DFT results

Within DFT-PBEsol, a slab cut parallel to the (100) plane of YNi<sub>2</sub>Zn<sub>4</sub> (with a thickness of about 10 Å, orientation given in the ordered crystal's own axes) is found to have an electronic density of states near the Fermi level (within about 0.2 eV) of 0.561 states/eV per atom. Within DFT-PBEsol, the (100) surface of CuSbSe (space group Pmn21) (9.6 Å film) is found to have an electronic density of states near the Fermi level (within about 0.2 eV) of 0.372 states/eV per atom. Within DFT (LDA), the (100) surface of ScZr2Co (space group Pnma) (12.3 Å film) is found to have an electronic density of states near the Fermi level (within about 0.2 eV) of 1.304 states/eV per atom. Within DFT-PBEsol, the BaAsF(0 0 1) surface (space group Cmcm) (6.5 Å slab) (remark: doubtful) is found to have an electronic density of states near the Fermi level (within about 0.2 eV) of 0.664 states/eV per atom. Within DFT-PBEsol, the (10-11) surface of Yb5Si3 (space group P63/mcm) (4.8 Å film) is found to have an electronic density of states near the Fermi level (within about 0.2 eV) of 5.188 states/eV per atom. Ni<sub>3</sub>Bi<sub>2</sub>Te<sub>2</sub> (space group C2/m) was studied in r2SCAN+rVV10, where its electronic density of states near the Fermi level (within about 0.2 eV) equals 0.578 states/eV per atom. Within DFT (r2SCAN), the BaZn<sub>2</sub>AlSn(1 0 0) surface (space group I4mm) (11.5 Å slab) is found to have an electronic density of states near the Fermi level (within about 0.2 eV) of 0.323 states/eV per atom. the Hf<sub>2</sub>MoPd(1 1 0) surface (space group Fm-3m) (6.9 Å slab) was studied in DFT-PBEsol, where its electronic density of states near the Fermi level (within about 0.2 eV) equals 0.946 states/eV per atom. the Nb<sub>4</sub>V<sub>2</sub>C<sub>3</sub>(10-10) surface (space group P31m) (4.6 Å slab) was studied in DFT-PBEsol, where its electronic density of states near the Fermi level (within about 0.2 eV) equals 0.912 states/eV per atom. Within DFT-PBEsol, the MgY<sub>2</sub>(0 0 1) surface (space group Cmcm) (8.1 Å slab) is found to have an electronic density of states near the Fermi level (within about 0.2 eV) of 1.506 states/eV per atom. Within hybrid DFT (HSE06), the FePtCu<sub>2</sub>(1 0 0) surface (space group I-4m2) (3.7 Å slab) is found to have an electronic density of states near the Fermi level (within about 0.2 eV) of 0.220 states/eV per atom and a largest single-site spin moment (m<sub>max</sub>) of 3.582 Bohr magnetons. the RuPt<sub>2</sub>(0 0 1) surface (space group I4/mmm) (11.7 Å slab) was studied in rev-vdW-DF2, where its electronic density of states near the Fermi level (within about 0.2 eV) equals 1.318 states/eV per atom. Within r2SCAN+SOC, the Zr<sub>2</sub>PdSi<sub>2</sub>(1 0 0) surface (space group Immm) (7.6 Å slab) is found to have an electronic density of states near the Fermi level (within about 0.2 eV) of 0.780 states/eV per atom. Within DFT (r2SCAN), the (100) surface of YCuBi2 (space group P4/nmm) (9.0 Å film) is found to have an electronic density of states near the Fermi level (within about 0.2 eV) of 0.420 states/eV per atom. Within hybrid DFT (HSE06), the (010) surface of Rh2CoCu2Al5 (space group Amm2) (4.2 Å film) is found to have an electronic density of states near the Fermi level (within about 0.2 eV) of 0.329 states/eV per atom, a spin polarization near E<sub>F</sub> of -9.26 % and a largest single-site spin moment (m<sub>max</sub>) of 1.669 Bohr magnetons. Within hybrid DFT (HSE06), a slab cut parallel to the (10-11) plane of Fr<sub>2</sub>BiF<sub>6</sub> (slab thickness of about 8 Å, indexed in the ordered cell, F atoms nearest the surface replaced with Cl) is found to have an electronic density of states near the Fermi level (within about 0.2 eV) of 0.179 states/eV per atom.